First-principles data

crystal  system  method  remark  initial-state Zn 1s binding-energy shift (relative to its element's mean in the defect-free film) [eV]  initial-state Zn 1s binding-energy shift (relative to the same atom without the defect) [eV]
glassy InGaZnO4  Zn atom (with a share of the trapped electrons; neighbours O at 1.89, 1.98 and 2.00 Å; nearest metal In at 2.68 Å; 2.27 Å from the defect) at an O vacancy holding one H (charge -1; as H on metal; the missing O was bonded to 1 In, 1 Ga and 2 Zn; nearest metals Ga at 2.0 Å, In at 2.1 Å, Zn at 2.3 Å, Zn at 2.4 Å and In at 3.6 Å)  DFT (r2SCAN)  not checked against measurements; a learned potential made the glass; it may ionize in a larger cell; metals trap two of the electrons, and in HSE06 such forms are almost never as stable as charge +1; without the cell's charged background, about 0.2 eV higher per unit of positive charge; with the core hole its sign may differ  0.24  0.00